Simulation summary

Q: What does DD-r2SCAN give for an yttrium substitutional on titanium in rutile TiO2 (net spin 1 μB at charge 0 and 0 μB at charge -1) (remark: depends on the cell's size; such barriers missed their lab check, and real ones can be far lower)?
A: The classical thermal barrier for electron capture from the 1D configuration-coordinate model, starting charge state 0 is 0.65 eV.

Q: What does harmonic transition-state theory on r2SCAN+rVV10//rev-vdW-DF2 give for the Langmuir–Hinshelwood step ZnF(a) + H(a) → Zn(a) + HF(a) on the (111) face of Pt (remark: the same calculation in rev-vdW-DF2 missed its lab check on barriers; the path's real top is probably higher; only an estimate, as no saddle converged)?
A: The lg(kf/s⁻¹) at 200 °C, site-normalised, unit coverages is 3.9, the lg(kf/s⁻¹) at 300 °C, site-normalised, unit coverages is 5.8, the lg(kf/s⁻¹) at 400 °C, site-normalised, unit coverages is 7.0 and the log10 of the backward rate constant in site⁻¹ s⁻¹ at 300 °C and unit coverages is 12.9.